Computed values

| formula | space group | case | method | remark | result | expt. |
|---|---|---|---|---|---|---|
| 8H-ZnS | - | under an applied pressure of 12 GPa | DD-RSH-CAM | - | calculated smallest direct gap 4.695 eV | ZnS (8H, P63mc) at ambient pressure: band gap 3.83 eV |
| monoclinic MgPb3Sn2Te6 | C2/m | under an applied pressure of 4 GPa | EV93 | - | calculated smallest direct gap 0.648 eV | - |
| Rb3InH6 | Fm-3m | - | r2SCAN+SOC | - | calculated smallest direct gap 2.770 eV | - |
| cubic TaNiGa | F-43m | biaxial ε∥ = +1%, (001) plane | DFT-PBEsol | - | calculated smallest direct gap 0.227 eV | - |
| tetragonal CsNaCdS2 | I-4m2 | - | DFT-HSE06 | - | calculated smallest direct gap 2.717 eV; mh* (harmonic average over directions) 1.010 m_0; Voigt–Reuss–Hill shear modulus 10.66 GPa; Hill Young's modulus EH 27.52 GPa; c11 53.15 GPa; c12 10.78 GPa | - |
| rhombohedral MgSrNF | R3m | - | DD-r2SCANH | - | calculated smallest direct gap 3.362 eV | - |
| trigonal Sn2TiS3Se3 | P3m1 | - | DFT-HSE06 | - | calculated smallest direct gap 1.075 eV | - |
| Mg2Hg2SSe3 | P3m1 | - | DFT-PBEsol | doubtful: the gap is so narrow that the bands may be crossed or inverted | calculated smallest direct gap 0.084 eV | - |
| trigonal LaZrSbO6 | P312 | - | DD-RSH-CAM | - | calculated smallest direct gap 6.609 eV | - |
| rock-salt BaO | - | biaxial ε∥ = +0.5%, (110) plane | WC | - | calculated smallest direct gap 1.929 eV | unstrained BaO (NaCl type, Fm-3m): smallest direct gap 3.98 eV (single crystal, 2 K, direct gap at X point) |
| cubic Ba2TlTaO6 | Fm-3m | - | DD-r2SCANH | - | calculated smallest direct gap 4.865 eV | - |
| orthorhombic YSc6InN8 | Cmmm | - | evGW0@r2SCAN | - | calculated smallest direct gap 1.477 eV | - |
| CsBrF2 | Pnnm | at 8 GPa | DFT-HSE06 | - | calculated smallest direct gap 5.060 eV | - |
| orthorhombic CsPbI3 | Cmcm | - | RS-DDH | - | calculated smallest direct gap 3.764 eV | - |
| orthorhombic RbKAuBi | Ama2 | - | DFT-HSE06 | - | calculated smallest direct gap 1.421 eV; mh* (harmonic average over directions) 1.063 m_0; Voigt–Reuss–Hill shear modulus 6.36 GPa; Hill Young's modulus EH 16.68 GPa; polycrystalline Poisson's ratio ν (Hill average) 0.310; polycrystalline longitudinal sound velocity 2.008 km/s | - |
| trigonal Ba3OS2 | P-3m1 | uniaxial strain ε = +2.4% along [1-100] | DFT-HSE06 | - | calculated smallest direct gap 3.213 eV; E(ε) − E(0) 1.889 meV per atom; uniaxial stress (tension positive) 0.866 GPa | - |
| trigonal Ba2MgS3 | P-3m1 | - | DFT-HSE06 | - | calculated smallest direct gap 3.426 eV | - |
| orthorhombic BeHgZnTe3 | Imm2 | - | HSE12s | - | calculated smallest direct gap 1.715 eV | - |
| orthorhombic LaLu3O6 | Pmn21 | - | r2SCANh | - | calculated smallest direct gap 3.804 eV | - |
| Rb2KIrO6 | Fm-3m | - | DFT-PBEsol | - | calculated smallest direct gap 0.414 eV | - |
| Pb3Sn2SeTe4 | R-3m | - | optB88-vdW | - | calculated smallest direct gap 0.427 eV | - |
| monoclinic In4Al2NP5 | Pm | - | DFT-r2SCAN | doubtful: the gap is so narrow that the bands may be crossed or inverted | calculated smallest direct gap 0.073 eV | - |
| trigonal Mg2SeTe | P3m1 | - | DFT-PBEsol | - | calculated smallest direct gap 1.704 eV | - |
| gamma-H4NBr | P4/nmm | - | DFT (LDA) | - | calculated smallest direct gap 4.455 eV | - |